DFT results

Crystal  Symmetry  Case  Functional  Remark  Result
ordered Mg0.5Zn0.5S(1 0 0)  Pnma  9.4 Å thin film  r²SCAN+D3(BJ)  -  ionisation energy 5.8 eV
intermetallic W2CoPt4Cu  Pmmm  Cd(Cu) center, 1 out of 4  DFT-r2SCAN  -  DOS near EF (about ±0.4 eV) 0.982 states/eV per atom; net μ_spin per cell 0.006 μ_B; largest atomic spin magnetic moment 1.992 μ_B
Hf6In5Sb  Cmmm  (010) surface, 19.8 Å film  PET-OMat-S (machine-learned potential)  -  surface energy γ 1.1 J/m^2
ScInCr2O8  P-3m1  -  DFT-r2SCAN  -  volume 16 Å³ per atom
GaAl4AsSb4  Imm2  (100) surface, 4.3 Å film  DFT-HSE06  -  calculated direct band gap 2.118 eV
rock-salt HgTe  Fm-3m  -  DFT-r2SCAN  -  DOS near EF (about ±0.4 eV) 0.530 states/eV per atom
KTlCdSnTe4  I222  -  DFT-HSE06  -  volume 35 Å³ per atom
MgZn5SSe5  Cm  neutral Zn vacancy (site 1 of 5), 36-atom cell  r²SCAN0  doubtful  net μ_spin per cell 2 μ_B
intermetallic Nb3Ru4Ga  R-3m  Pd(Ru) center (next to 3 Ga, 5 Nb and 6 Ru), 3.57% Pd doping  DFT-HSE06  -  DOS near EF (about ±0.4 eV) 0.218 states/eV per atom
SrCa3Pt2Cu2Al8  Cm  -  r²SCAN+SOC  doubtful: it includes the strain energy of another functional's geometry  E_form -0.6 eV atom⁻¹
Hf3Ti2Se9Te  P3m1  Ta(Hf) center (site 1 of 3), 1 out of 9  rVV10  -  DOS near EF (about ±0.4 eV) 0.335 states/eV per atom
intermetallic Ru2Ir2CuAl3(11-20)  R-3m  6.3 Å thin film  DFT-r2SCAN  -  E_vac − EF 4.9 eV